DFT results

1. nitrogen-doped polar orthorhombic ZrO2 (space group Pca2_1), N on 3.12% of anion sites, compensating V_O on 1.56% of O sites, (001) thin film biaxially strained by +2%, Zr32O61N2 simulation cell: r2SCAN+rVV10 mean Bader charge of Zr 2.67 e, mean Bader charge of O -1.35 e, mean Bader charge of N -1.68 e
2. monoclinic P21/c ZrO2, coherent with the (101) plane of the polar phase at -2% biaxial strain, in its own most stable orientation: r2SCAN+rVV10 (remark: the monoclinic phase is strongly distorted) mean Bader charge of Zr 2.69 e, mean Bader charge of O -1.35 e